DFT results

transition-state theory on RPBE//r2SCAN+rVV10 predicts that the reaction SiHCl3(g) → SiCl3* + H* (dissociative adsorption; SiCl3 goes to the Si rest atom and H to the Si adatom) at an adatom and the nearest rest atom (bare Si and bare Si) on clean Si(111)-2×2 with adatoms (in-plane supercell area of 1.54 nm²) (remark: r2SCAN+rVV10 missed its lab check on barriers; a barrierless path may exist) has a common logarithm of the reaction rate in s⁻¹ per open site under 1 Torr of reactant gas at 400 °C of -4.9, a common logarithm of the reaction rate in s⁻¹ per open site under 1 Torr of reactant gas at 600 °C of -3.4, a common logarithm of the reaction rate in s⁻¹ per open site under 1 Torr of reactant gas at 800 °C of -2.5 and a common logarithm of the reaction rate in s⁻¹ per open site under 1 Torr of reactant gas at 1000 °C of -1.8.